Computed values

With mBJ, we obtain for neutral interstitial hydrogen (Hᵢ) in graphite (carbon) [P6₃/mmc, #194] (36-atom simulation cell) a M_tot per cell of 1 Bohr magnetons and a maximum spin magnetic moment on a single atom of 0.217 Bohr magnetons.